First-principles data

Mg1 Rh2 Y2 [#15] by DFT (r2SCAN) => plasma frequency 2.84 eV, root-mean-square Fermi velocity 3.60 ×10⁵ m/s, figure of merit ρ0λ 23.3 ×10⁻¹⁶ Ω m², min. plasma freq. 2.69 eV, max. plasma freq. 3.01 eV, resistivity scaling figure of merit ρλ for the best axis 20.6 ×10⁻¹⁶ Ω m²
HfTiPd [P4/nmm] by DFT (r2SCAN) => formation enthalpy -0.47 eV per atom
Ag1 La2 Pd1 Sb4 [#115] by r²SCAN+rVV10 => color coordinate L* 72, color coordinate a* -2, CIELAB yellow-blue coordinate b* -4, CIELAB chroma C* 4
Cs2 K1 O12 Pu3 [#166] by r²SCAN+U => formation enthalpy -2.33 eV per atom
F6 Pt1 Sr1 [#166] by DFT (r2SCAN) => hole effective mass mh* in the (001) plane 7.0 mₑ, hole effective mass along [001] 17 mₑ
Cu4SnSb [F-43m] by DFT (r2SCAN) => principal EFG component Vzz at the Cu site -6.42 ×10²¹ V/m², Cu-site field-gradient asymmetry parameter 0.00, absolute value of eQV_zz/h at the copper nucleus 34.2 MHz, highest ν_NQR(Cu) 17.1 MHz, principal EFG component Vzz at the Sn site 0.00 ×10²¹ V/m², principal EFG component Vzz at the Sb site 0.00 ×10²¹ V/m²
Na3PoF [Pm-3m] by DFT (r2SCAN) => energy above the ground-state hull 4 meV atom⁻¹, cohesive energy 3.02 eV per atom, density ρ 4.61 g/cm³, formation enthalpy with spin-orbit coupling -1.714 eV per atom
K2 O4 Si1 Zn1 [#29] by DFT (r2SCAN) => average QTAIM charge of K 0.85 e, average QTAIM charge of Zn 1.32 e, average QTAIM charge of Si 3.30 e, average QTAIM charge of O -1.58 e
F3 Fr1 Rb2 [#71] by DFT (r2SCAN) => electron effective mass along the a axis 0.40 mₑ, electron effective mass along the b axis 0.43 mₑ, electron effective mass me* along the c direction 0.45 mₑ
Ca3 S4 Sr1 [#123] by DFT (r2SCAN) => ratio of bulk modulus to shear modulus 1.45, longitudinal wave velocity 6.26 km s⁻¹, vt 3.75 km s⁻¹, vm 4.15 km s⁻¹, θD 427 K, minimum lattice contribution to the thermal conductivity 0.91 W/(m K)
Ge4 Ni3 Rh1 [#6] by DFT (r2SCAN) => imaginary dielectric function ε2 (interband only) at 3 eV 16, imaginary dielectric function ε2 (interband only) at 5 eV 13
S1 Se2 Sr3 [#71] by r²SCAN+rVV10 => average Bader volume of Sr 19.3 Å3, average Bader volume of Se 40.5 Å3, average Bader volume of S 37.1 Å3